Computed values

compound	case	functional	remark	weakening of adsorption relative to the clean surface (positive if weaker) [eV]
atomic N on Cp-precovered Rh(111) (1.9 Cp/nm²)	periodic surface cell of 1.57 square nanometres	r2SCAN+rVV10//rev-vdW-DF2	the same calculation in rev-vdW-DF2 missed its lab check on clean surfaces; the slab's lower magnetic state isn't used; the clean surface's cell may differ in width	0.04
OOH adsorbed on Ru(0001) already carrying 2.9 CH₂CHCH₂ adsorbates per square nanometre	periodic surface cell of 1.02 square nanometres	RPBE//rev-vdW-DF2	the same calculation in rev-vdW-DF2 missed its lab check on clean surfaces; an adsorbed state may be short-lived; a bond is so stretched that an adsorbate may be little more than its pieces; includes a transfer of charge that depends on the cell, and is probably overstated	0.55
Mo(CH2CHCH2)Cp(CO)2 adsorbed on Mo(321) precovered with 10.8 O per nm²	1.67 nm² cell	rev-vdW-DF2	this method missed its lab check on clean surfaces; an adsorbed state may be short-lived; it may split as it lands; an adsorbate's ring lies on the surface, and has nearly left its metal; it binds differently on the clean surface	4.84
C₂H₅(ads) on Ir(111) (1.9 CH3C5H4/nm² preadsorbed)	periodic surface cell of 1.61 square nanometres	r2SCAN+rVV10//rev-vdW-DF2	the same calculation in rev-vdW-DF2 missed its lab check on clean surfaces; the clean surface's cell may differ in width	0.10